Calculated properties

Within DFT-HSE06, bct In is found to have a density of states within about 0.2 eV of the Fermi level of 0.374 states/eV per atom and a mean Fermi velocity of 17.48 10⁵ m/s.
Within DFT (LDA), orthorhombic KRb3BrCl3F4 (Amm2, #38) (remark: doubtful: it includes the strain energy of another functional's geometry) is found to have an energy of mixing from KRb3Cl4F4 and KRb3Br4F4 in the Amm2 structure of 2.846 meV/atom.
tetragonal Ti4RhPd (P4/mmm, #123) was studied in PET-OMat-S (machine-learned potential) (remark: without LO-TO splitting), where its highest zone-center phonon equals 323 cm-1.
AlB2P2As (Imm2) (at 5 GPa) was studied in PBE0, where its computed band gap equals 1.6 eV.
Within DFT-PBEsol, tetragonal IrCuGa4 (P4/mmm, #123) is found to have a lowest optical phonon at the zone centre (negative if imaginary) of 81.32 cm⁻¹.
tetragonal Hf2MoPd (P4/mmm, #123) was studied in DFT-HSE06, where its density of states within about 0.2 eV of the Fermi level equals 0.519 states/eV per atom, its mean Fermi velocity equals 5.211 10⁵ m/s, its shear modulus (Hill average) equals 55.46 GPa, its Young's modulus (Hill average) equals 149.0 GPa, its elastic constant C11 equals 264.4 GPa and its elastic constant C12 equals 126.5 GPa.
tetragonal RhAl (P4/mmm, #123) was studied in DFT-PBEsol, where its resistivity times mean free path, ρλ (in the basal plane) equals 17.08 10⁻¹⁶ Ω m² and its resistivity times mean free path, ρλ (along c) equals 16.90 10⁻¹⁶ Ω m².
Mg5SeTe4 (I-4m2) (-3% biaxial strain in the (001) plane, other dimensions held) was studied in DFT-PBEsol, where its computed band gap equals 2.3 eV.